wurtzite GaN with Yb on 4.17% of the cation sites, stress-free, one quasi-random Ga46Yb2N48 cell, lowest unconstrained path found for polarization reversal in 48 formula units by r2SCAN (remark: not checked against measurements) -> ferroelectric switching energy barrier 108.2 meV per formula unit
Σ3(33-1)/(1 1 13)[1-10] asymmetric tilt GB in diamond cubic Si by r2SCAN (remark: not checked against measurements) -> excess energy of the grain boundary per unit area 0.806 J m⁻², excess volume per unit area 0.11 Å
the gas-phase dissociative electron attachment e⁻ + AlCl2Br → AlCl2⁻ + Br by r²SCAN-D4//ωB97X-D3(BJ) (remark: not checked against measurements) -> thermodynamic threshold (T = 0 K) 2.10 eV
gaseous Si(CH2)(CH3)3 by ωB97X-D3(BJ) -> permanent electric dipole moment (μ) 0.05 D
non-crystalline Al2O3 with 7.2 surface OH groups per square nanometer, reaction O-H* + WOCl4 → O-WOCl3* + HCl, 1.11 nm² cell, gas at 10 Pa by transition-state theory on HSE06-D3(BJ)//r²SCAN+rVV10 (remark: r2SCAN+rVV10 missed its lab check on sticking probabilities; a higher saddle may lie on the way; includes a surface proton's move; one patch of a glass that a learned potential made; other bonds change too; the slab has a lower form) -> Arrhenius activation energy of the reaction from the adsorbed state at 250 °C 0.32 eV, common logarithm of the forward reaction rate coefficient (per second, from the adsorbed state) at 250 °C 10.2
elementary step SiHF2* → SiF2* + H* on the Si-terminated (011) surface of MnP-type RhSi (axes b < a < c) by r²SCAN+rVV10//rev-vdW-DF2 (remark: the same calculation in rev-vdW-DF2 missed its lab check) -> transition-state energy relative to the adsorbed reactant 0.29 eV
decomposition of adsorbed Ta((CH3)3CN)(NH3) to adsorbed Ta(NH3) and (CH3)3CN on the nitrogen-terminated (10-11) surface of ε-TaN by r²SCAN+rVV10//rev-vdW-DF2 (remark: this method puts whole depositions too far uphill) -> ΔEr (each adsorbed species calculated separately) 0.05 eV
wurtzite-phase Zn0.67Mg0.33O in which selenium occupies 2.08% of the anion positions, stress-free, one quasi-random Zn32Mg16O47Se cell by r²SCAN+rVV10 -> theoretical density 4.825 g/cm³, ω_eff,⊥ of the polar phonons (⊥ c) 435 cm-1, effective polar phonon frequency parallel to c 400 cm-1